DFT results

Within HSE06@PBE, monoclinic GeHf₂O₆ in C2 is found to have a computed VBM–CBM gap of 6.0 eV.
tetragonal Pb₃STe₂ in I4/mmm (-1.2% uniaxial strain along [001]) was studied in HSE06@PBE, where its computed VBM–CBM gap equals 0.5 eV.
In experiments on unstrained LuCu2Si2 (I4/mmm), the band gap is 0 eV (a metal, no gap). Within DFT-LDA, LuCu2Si2 in I4/mmm (on the lattice of CaCu2Si2) is found to have a computed VBM–CBM gap of 0.0 eV.
Within LAK, rhombohedral RhCu₂Al₂ in R3m is found to have a computed VBM–CBM gap of 0.0 eV.